{"compound": "MoNb2Ge2", "space_group": "P4/mbm", "method": "r2SCAN", "average volume per atom [Å^3/atom]": 16}
{"compound": "VSiF8", "space_group": "Pmna", "method": "r2SCAN+U+rVV10", "average volume per atom [Å^3/atom]": 11}